At the PBEsol level, the (100) surface of NaLiSeO4 (I-4) (5.3 Å film) shows an electron affinity of 2.47 eV.
According to PBEsol, the (010) face of Ba2CaF6 (Immm, orthorhombic) (11.9 Å slab) has an electron affinity of 2.89 eV.
At the rSCAN level, the (001) face of scheelite-type BaO4W (12.5 Å slab) shows an electron affinity of 2.29 eV.
According to PBEsol, the (001) face of Br3K2Tl (Immm, orthorhombic) (7.0 Å slab) has an electron affinity of 1.48 eV.